- Ag1 B2 Hf1 O6 (C2/c): r²SCAN n(Ag 4d) per atom summed over filled states 9.5, occupied Ag 4d band center relative to the valence band maximum -2.68 eV, n(Hf 5d) per atom summed over filled states 1.7, occupied Hf 5d band center relative to the valence band maximum -4.53 eV, n(B 2p) per atom summed over filled states 1.0, occupied B 2p band center relative to the valence band maximum -5.13 eV
- Ce1 K3 O9 Ta2 (P-3m1): r²SCAN n(Ta 5d) per atom summed over filled states 2.3, EF-referenced center of mass of the occupied Ta 5d partial DOS -3.33 eV, n(O 2p) per atom summed over filled states 4.9, EF-referenced center of mass of the occupied O 2p partial DOS -1.89 eV